{"formula": "UPH", "sg": "No. 187", "xc": "r2SCAN", "mean Bader charge (U) [e]": 1.85, "mean Bader charge (P) [e]": -1.31, "mean Bader charge (H) [e]": -0.54}